Calculated properties

HSE06 run on Rb2LiAsS4 (I-42m) finished: calculated band gap = 3.4 eV